At the r2SCAN level, CaLaNiCu (Amm2) shows a heat of formation of -0.16 eV atom⁻¹.
According to r2SCAN, PdPtSn4 (P4/mmm) has a ρ_ph(300 K) in the ab plane of 13.06 micro-ohm cm, a phonon resistivity ρ_ph parallel to c at T = 300 K of 11.54 micro-ohm cm, a total EPC strength λ of 0.370 and an electron mean free path (EMFP) at 300 K of 12.12 nm.
At the BEEF-vdW level, BaCaOSe (P63mc) (in the BaCaOS lattice) shows a lowest optical phonon frequency at Γ (imaginary shown as negative) of 49.83 1/cm.
According to r2SCAN+D3(BJ), Hf2GeN4 (I-42d) has a heat of formation of -1.25 eV atom⁻¹.
At the HSE06 level, Ba2SrSc (P4mm) shows a near-Fermi-level density of states (DOS, window half-width ≈ 0.2 eV) of 1.157 states/eV per atom and a mean carrier speed at the Fermi energy of 2.007 10⁵ m/s.
At the r2SCAN+D3(BJ) level, SnPtS4 (P-3m1) (at p = 0.5 GPa) shows a theoretical lowest direct band-gap energy E_dir of 1.656 eV.
According to HSE06, Si (C2/m) has a theoretical energy gap of 0.80 eV. As measured, Si (diamond structure, Fd-3m) has a band gap of 1.1 eV (0 K).
According to PBEsol, WMoIrCo (Pmmm) (biaxial ε_∥ = -1.2%, (001) plane) has a volume of 13.5 Å³/atom.
According to r2SCAN, 2H delafossite AgAlO2 has a heat of formation of -2.23 eV atom⁻¹.
According to HSE06, Cs2RbTlPd2S4 (Cm) has a theoretical lowest direct band-gap energy E_dir of 2.370 eV.
At the r2SCAN+D3(BJ) level, TaPdTe3S (P3m1) (remark: without LO-TO splitting) shows a top zone-centre optical mode of 290 1/cm.
According to r2SCAN, zinc-blende HgTe (-1.5% uniaxial strain parallel to [110]) has an elastic strain energy of 0.865 meV per atom and a uniaxial stress (tension positive) of -0.549 GPa.